According to GGA-PBE, ordered ScAl$_{0.5}$In$_{0.5}$O$_3$ (R3) has a m$_e$* of 0.46 m0. According to LAK, HfGeSi$_4$N$_8$ (P1) has a m$_e$* of 0.67 m0.